Q: What does r²SCAN give for MoWN2 (P3m1)?
A: The D(E) averaged from about 0.4 eV below to about 0.4 eV above E_F is 0.542 states/eV per atom and the ΔE relative to the P-6m2 ordered structure (8% unlike pairs) is -9.308 meV/atom.